## monoclinic potassium hexachlorostannate(IV)
DFT (PBEsol) results
ΔE relative to P4/mnc: -3.91 meV atom⁻¹